crystal; space group; functional; remark; highest-frequency Γ mode without LO–TO splitting [cm^-1]
InSc3N2As2; P3m1; r2SCAN meta-GGA; without LO-TO splitting; 611